crystal	symmetry	theory	surface energy [J/m²]
TiIn4O4(121) surface	I-4	r2SCAN+rVV10	0.35